First-principles data

We ran r²SCAN on Na3BSe3 (001) in P21/c, monoclinic and found that its surface energy is 0.2 J m⁻².
When a (010) slab of Pb2Ta2O7 (lead tantalum oxide) in Cmc21, orthorhombic is calculated with r²SCAN, the surface energy is 0.5 J m⁻².
We ran r²SCAN on a (21-31) slab of CaLa3Rh4O14 (calcium lanthanum rhodium oxide) in R-3m, rhombohedral and found that its surface energy is 1.2 J m⁻².
We ran r²SCAN on Mg6Ca3Ge2Si3 (10-11) in P63/m, hexagonal and found that its surface energy is 1.0 J m⁻².